Calculated properties

optB86b-vdW on r2SCAN geometries gives Si diffusion via vacancies in PtAl2 (Fm-3m) (occupying the Al lattice site, associated with a missing Al atom) (remark: not checked against measurements) an Eb(solute–vacancy), with Eb > 0 for attraction of 0.11 eV.
LAK with a full core hole on r2SCAN geometries predicts that an O atom (neighbours Ga at 1.82 Å (which has 4 O), In at 2.09 Å (6 O), In at 2.14 Å (6 O)) in amorphous In-Ga-Zn oxide (In:Ga:Zn = 3:2:1) (defect-free, quenched sample 4, 1 eV broadening, energy scale calibrated to ZnO's measured peak) (remark: not checked against measurements; a learned potential made the glass) has an O K-edge σ_abs at peak 1 of 2 of 0.78 Mb and a cross section at the 2nd of 2 maxima in the O K-edge NEXAFS of 0.92 Mb.
collision-limit rate theory on PBE0-D3(BJ)//ωB97X-D3(BJ) gives the gas-phase proton-transfer reaction AlF3 + CH3SH → Al(CH3S)F2 + HF (remark: the same calculation in ωB97M-V missed its lab check on rates; no saddle was found, and the real rate may be far lower) a base-10 logarithm of an upper limit to the limiting high-pressure rate constant k∞ in cm³ molecule⁻¹ s⁻¹ at 100 °C of -18.4, a base-10 logarithm of an upper limit to the limiting high-pressure rate constant k∞ in cm³ molecule⁻¹ s⁻¹ at 200 °C of -16.5, a base-10 logarithm of an upper limit to the limiting high-pressure rate constant k∞ in cm³ molecule⁻¹ s⁻¹ at 300 °C of -15.3 and a base-10 logarithm of an upper limit to the limiting high-pressure rate constant k∞ in cm³ molecule⁻¹ s⁻¹ at 400 °C of -14.4.
LAK on r2SCAN geometries predicts that a Ga atom (bonded to 4 O; 3.30 Å from the defect) at an O vacancy holding one H (charge +1; as H on metal; the missing O was bonded to 2 Ga and 1 Zn; nearest metals Ga at 1.7 Å, Zn at 2.0 Å, Ga at 2.5 Å, Ga at 2.8 Å and Ga at 3.2 Å) in a-Ga-Zn-O (cation ratio Ga:Zn = 5:1) (remark: such values missed their lab check; a learned potential made the glass) has a C_Q (e²qQ/h) of ⁷¹Ga of -6.9 MHz.
r2SCAN+rVV10 predicts that a gain peak (mostly the antisymmetric C-H stretch of CH3 bonded to Si) in the infrared difference spectrum (after less before, reacting groups only, field normal to the surface, 20 cm-1 line width) of the step SiMe3(NMe2) → SiMe3* + NMe2* on bare beta-Ga2O3 (010) (A_cell = 1.4 nm²) (remark: such values missed their lab check in r2SCAN+rVV10; the product may have lower forms) has a harmonic wavenumber of 3078 cm⁻¹.
TASK on r2SCAN+rVV10 geometries gives an MFM capacitor at V = 0 (film: Pca21 Hf0.5Zr0.5O2 (001), both electrodes: W (110)) (8 cation planes thick, ordered alloy, bcc W strained to fit the film, abrupt single-domain model, polarization counted from cubic fluorite, with 1 O added for each outermost cation at its top interface, polarized toward the top interface) (remark: not checked against measurements) an E⊥ in the film (normal to the film plane, negative if opposing P) of -0.2 MV/cm.
optB86b-vdW gives a bilayer of MoSSe (S-Mo-Se from the bottom) on MoSSe (Se-Mo-S from the bottom) midway between AbA BcB and AbA CaC stacking (at -4% biaxial strain, sites lettered from the bottom, anions in capitals) (remark: not checked against measurements; sensitive to the choice of valence shells) a relative energy with respect to AbA BcB stacking of 14.33 meV per unit cell and an interlayer distance between facing atomic planes of 3.173 Å.
DFT (r2SCAN) predicts that a substitutional P impurity at the Ge site in α-quartz GeO2 (charge +1, C2 symmetry, local vibrational mode: the 5th highest of 9, in a phonon gap) has a proportion of the vibrational mode's kinetic energy localised on the phosphorus of the defect of 0.27, a fractional contribution to the mode's kinetic energy from the largest contributor of 4 oxygen atoms 1.54 Å from the defect's phosphorus of 0.20, a fractional contribution to the mode's kinetic energy from the 2nd largest contributor of 4 oxygen atoms 1.54 Å from the defect's phosphorus of 0.19, a fractional contribution to the mode's kinetic energy from the 3rd largest contributor of 4 oxygen atoms 1.54 Å from the defect's phosphorus of 0.13, a weight in the mode's kinetic energy distribution (KED) of a single O at 1.54 Å from the defect P, 4th highest of 4 such atoms of 0.09 and a squared amplitude of the normalized mass-weighted eigenvector on a Ge atom close to the defect of 0.02.
PBE0-D3(BJ)//ωB97X-D3(BJ) gives the gas-phase ion-pair formation e⁻ + CrO2(OiPr)2 → CrO2(OiPr)⁻ + OiPr⁺ (rearranged) + e⁻ (remark: not checked against measurements; the double hybrid and the other functionals disagree) a thermodynamic threshold (T = 0 K) of 6.05 eV.
LDA on r2SCAN+rVV10 geometries gives a tetragonal KNbO3(001) thin film (space group P4mm) with platinum (001) top and bottom electrodes shorted together (film of 16 cation planes, NbO2 (bottom) and KO (top) terminations, fcc Pt electrodes coherently strained to the film, sharp interfaces, monodomain, spontaneously switched from P down to P up) (remark: the same calculation in HSE06 missed its lab check; a band edge is near the Fermi level in r2SCAN+rVV10, so carriers may spill into the film) an electron barrier height for polarization directed away from the interface of -0.08 eV, an EC − EF at the interface that the polarisation points towards of -0.06 eV, a Φp (P pointing away from the interface) of 1.60 eV and a p-type Schottky barrier with polarisation pointing towards the interface of 1.59 eV.
DFT (r2SCAN) predicts that a self-supporting film (orientation (100), thickness 1.28 nm) of NiSi (Pnma) (20-atomic-layer slab, both surfaces Si-terminated, unrelaxed spacing of 0.87 Å to the subsurface Ni layer, ordered O adlayer (5.4 atoms/nm²) on the top surface, T = 300 K, transport along [010]) (remark: not checked against measurements) has a Sharvin conductance per unit width with EF shifted by -0.2 eV of 9.10 G₀/nm, a Sharvin conductance per unit width with EF shifted by -0.1 eV of 8.85 G₀/nm, a Sharvin conductance per unit width with EF shifted by +0.1 eV of 7.92 G₀/nm and a Sharvin conductance per unit width with EF shifted by +0.2 eV of 8.49 G₀/nm.
r2SCAN on HSE06 geometries predicts that a substitutional Zr impurity at the La site adjacent to a native O interstitial in hexagonal La2O3 (charge 0, spin 1/2, about Cs symmetry, nucleus: La with 7 O at 2.37 to 2.71 Å, 2.55 Å from the atom with the most spin, mean of 2 alike) (remark: this charge is never the stable one; the isotropic part lacks core polarization) has a ¹³⁹La isotropic hyperfine coupling constant of -12.3 MHz and a b(¹³⁹La) (A∥ = a_iso + 2b) of 1.19 MHz.